Crystal, Symmetry, System, experiment, Functional, Remark, Result
BiInO4, #13, -, -, DFT (LDA), -, computed maximum gap around the Fermi energy 1.296 eV; computed HOMO-LUMO energy gap ΔEHL 0.000 eV
AsGaInN, #160, -, -, PET-OMat-S (machine-learned potential), without LO-TO splitting, highest Γ-point phonon frequency 524 cm⁻¹
FeCo4Al3, P4/mmm, -, -, DFT (PBEsol), -, volume per atom 11.2 Å³ per atom
AlAu4Pd, #38, -, -, SevenNet-0 (machine-learned potential), doubtful: it relaxed to a cell whose proportions differ from the given one's by over 8%, formation enthalpy -0.28 eV/atom
AlCo4Nb, #216, "Ta substitutional on Nb (Ta_Nb), site fraction 1/4", -, SOGGA, -, DOS near EF (about ±0.4 eV) 1.245 states/eV per atom; spin polarization around the Fermi energy -4.30 %; total spin moment ms of the cell 1.297 μ_B; maximum local spin moment 0.102 μ_B
As3In8P2Sb3, #8, "Zn substitutional on In (Zn_In) (site 1 of 8), site fraction 1/24", -, DFT (r2SCAN), doubtful, total spin moment ms of the cell 0.373 μ_B; maximum local spin moment 0.050 μ_B
Ag3Ni3Sn2(11-20) surface, #166, thickness t = 10.9 Å, -, DFT (r2SCAN), -, vacuum work function 4.58 eV
Fe4MgTi, #216, "Zn substitutional on Mg (Zn_Mg), site fraction 1/4", -, DFT (PBEsol), doubtful, energy of substitution -0.17 eV
CGa6Nb10, #162, "vanadium substitutional on Nb (site 1 of 3), site fraction 1/30", -, mTASK, -, DOS near EF (about ±0.4 eV) 0.491 states/eV per atom
Cs2P2Pt, #63, "neutral Cs vacancy (V_Cs) (14-fold site), 30-atom simulation cell, with respect to the elemental phases", -, vdW-DF-cx, doubtful: it includes the strain energy of another functional's geometry, energy of formation 2.09 eV
Al2CaO4, #11, -, Al2CaO4 (P21/c): formation enthalpy -556.18 kcal/mol (298 K), BLYP, doubtful: it includes the strain energy of another functional's geometry, formation enthalpy -3.27 eV/atom
AuCu2Mg, #123, "neutral Cu vacancy (V_Cu), 32 atoms per supercell", -, DFT (PBEsol), -, DOS near EF (about ±0.4 eV) 0.311 states/eV per atom